Calculated properties

Task: estimate the B2GP-PLYP-D3(BJ)//ωB97X-D3(BJ) result for the gas-phase dissociative ionization e⁻ + Mo(C4H6)(CO)2 → Mo(CO)2⁺ + 1,3-C4H6 + 2 e⁻ (ligand: butadiene) (remark: not checked against measurements).
Answer: 0 K thermochemical threshold energy 10.38 eV

Task: estimate the ωB97M-V//ωB97X-D3(BJ) result for the gas-phase dissociative electron attachment e⁻ + HfHCl2 → HfHCl + Cl⁻ (remark: not checked against measurements; spin-contaminated).
Answer: 0 K thermochemical threshold energy 1.72 eV

Task: estimate the PBE0-D3(BJ)//ωB97X-D3(BJ) result for the gas-phase dissociative ionization e⁻ + Nb(NtBu)(NEt2)3 → Nb(NtBu)(NEt2)2 + NEt2⁺ (rearranged) + 2 e⁻ (remark: not checked against measurements).
Answer: 0 K thermochemical threshold energy 8.64 eV

Task: estimate the B2GP-PLYP-D3(BJ)//ωB97X-D3(BJ) result for the gas-phase dissociative electron attachment e⁻ + RhCp(CO)(NCMe) → RhCp(CO)⁻ + MeCN (NCMe: acetonitrile) (remark: not checked against measurements).
Answer: 0 K thermochemical threshold energy -0.15 eV

Task: estimate the B2GP-PLYP-D3(BJ)//ωB97X-D3(BJ) result for the gas-phase ion-pair formation e⁻ + NMe → N⁺ + CH3⁻ + e⁻ (remark: not checked against measurements).
Answer: 0 K thermochemical threshold energy 17.62 eV

Task: estimate the PBE0-D3(BJ)//ωB97X-D3(BJ) result for the reaction BrF3(g) + e⁻ → BrF2⁺(g) + F⁻(g) + e⁻ (remark: not checked against measurements).
Answer: 0 K thermochemical threshold energy 9.67 eV

Task: estimate the r2SCAN-D4//ωB97X-D3(BJ) result for the gas-phase dissociative electron attachment e⁻ + Nb(NtBu)(OH)2 → Nb(OH)2⁻ + NtBu (remark: not checked against measurements).
Answer: 0 K thermochemical threshold energy 4.87 eV

Q: What does ωB97M-V//ωB97X-D3(BJ) give for gas-phase negative ion formation via e⁻ + TiClBr2 → TiClBr⁻ + Br (remark: not checked against measurements; unsure, as CCSD(T) disagrees; a ground state's spin is unsure)?
A: The 0 K thermochemical threshold energy is 2.27 eV.

Task: estimate the PBE0-D3(BJ)//ωB97X-D3(BJ) result for the gas-phase dissociative ionization e⁻ + MoF5(SMe) → MoF4(SMe)⁺ + F + 2 e⁻ (remark: not checked against measurements).
Answer: 0 K thermochemical threshold energy 12.22 eV

Q: What does PBE0-D3(BJ)//ωB97X-D3(BJ) give for the reaction IrF2Cl(g) + e⁻ → IrFCl⁺(g) + F⁻(g) + e⁻ (remark: not checked against measurements)?
A: The 0 K thermochemical threshold energy is 10.12 eV.

Task: estimate the r2SCAN-D4//ωB97X-D3(BJ) result for the gas-phase ion-pair formation e⁻ + GaMe → Ga⁺ + CH3⁻ + e⁻ (remark: not checked against measurements).
Answer: 0 K thermochemical threshold energy 8.79 eV

Q: What does r2SCAN-D4//ωB97X-D3(BJ) give for the gas-phase ion-pair formation e⁻ + InF(NH2) → InF⁺ + NH2⁻ + e⁻ (remark: not checked against measurements)?
A: The 0 K thermochemical threshold energy is 10.23 eV.

Task: estimate the ωB97M-V//ωB97X-D3(BJ) result for the gas-phase dissociative ionization e⁻ + MoCp(OMe) → MoCp⁺ + OCH3 + 2 e⁻ (remark: not checked against measurements).
Answer: 0 K thermochemical threshold energy 10.59 eV

Task: estimate the PBE0-D3(BJ)//ωB97X-D3(BJ) result for the gas-phase dissociative ionization e⁻ + Rh(MeCp) → Rh + MeCp⁺ + 2 e⁻ (remark: not checked against measurements; a ground state's spin is unsure; an atom's spin-orbit lowering may be too small).
Answer: 0 K thermochemical threshold energy 10.88 eV

Task: estimate the r2SCAN-D4//ωB97X-D3(BJ) result for electron-impact cracking of C3H6 gas to C2H3⁺ + CH3 + 2e⁻ (parent molecule: propene).
Answer: 0 K thermochemical threshold energy 12.71 eV

Task: estimate the PBE0-D3(BJ)//ωB97X-D3(BJ) result for the gas-phase dissociative ionization e⁻ + PHEt → PEt⁺ + H + 2 e⁻ (remark: not checked against measurements).
Answer: 0 K thermochemical threshold energy 11.18 eV